According to rev-vdW-DF2, Rh(acac)(CO) adsorbed on Si-terminated MnP-type RhSi(011) (axes b < a < c) (acac: acetylacetonate) has a length of the Rh–C bond in the adsorbed state of 1.87 Å.